{"compound": "Sn(NMe2)4 adsorbed on hydroxylated wurtzite ZnO(10-10), with 3.0 terminal OH, 3.0 bridging OH and 3.0 H2O per nm²", "system": "coverage 0.75 per nm², reacted: SnC8H25N4 (with H from the surface, on O)", "method": "r²SCAN+rVV10", "remark": "not checked against measurements; other products may be lower", "reactive adsorption energy from the gas (negative if exothermic) [eV]": -1.64}
{"compound": "cubic Ni", "space_group": "Fm-3m, No. 225", "system": "free-standing 1 nm diameter [100] nanowire, 26-atom repeat unit", "method": "r²SCAN on rescaled PBEsol geometries", "remark": "not checked against measurements", "excess energy over the bulk crystal (0 K) [eV/atom]": 0.711, "excess energy per nominal surface area (0 K) [J/m²]": 2.71}
{"compound": "amorphous HfO2/monolayer WSe2 stack", "system": "Hf atom (bonded to 6 O at 1.96 to 2.23 Å; 4.9 Å from the defect's centre; 2.9 Å into the amorphous HfO2 from the interface) at interstitial H (charge +1; 1.7 Å into the amorphous HfO2 from the interface) in a stack", "method": "r²SCAN ΔSCF on HSE06+D3(BJ) geometries", "remark": "atoms' shifts narrowly missed their lab check; one small model of the interface; includes a wider rearrangement of the stack; the frozen core made Hf's shifts 21% too large in test molecules", "core-level Hf 4f binding-energy shift (relative to the same atom without the defect) [eV]": 0.09}
{"compound": "clean m-ZrO2(-111)", "system": "C atom (bonded to 3 H and N; one of 6 alike) of intact adsorbed SiH(NMe2)3, coverage = 0.75/nm2", "method": "r²SCAN ΔSCF on r²SCAN+rVV10 geometries", "remark": "not checked against measurements", "core-level C 1s binding-energy shift (relative to C bonded to 3 H and N in gaseous SiH(NMe2)3) [eV]": -0.57, "initial-state part of the C 1s shift (relative to C bonded to 3 H and N in gaseous SiH(NMe2)3) [eV]": 0.41, "final-state (screening) part of the C 1s shift (relative to C bonded to 3 H and N in gaseous SiH(NMe2)3) [eV]": -0.98}